Computed values

Q: What does PBEsol give for NbMoN2 [P-3m1, No. 164]?
A: The density of states within about 0.2 eV of the Fermi energy is 0.385 states/eV per atom.

Task: estimate the MACE-MPA-0 (machine-learned potential) result for B2 NiMn (-1.5% strain applied along the [111] axis).
Answer: E_strain 2.726 meV/atom and σ_uniaxial (tensile > 0) -4.702 GPa

Task: estimate the PBEsol result for Pb2BeS2Se [P3m1, No. 156].
Answer: cell volume per atom 22.9 A^3/atom

Task: estimate the PBEsol+D3(BJ) result for B1 MgO (-1.5% strain applied along the [111] axis).
Answer: conduction-band effective mass 0.35 mₑ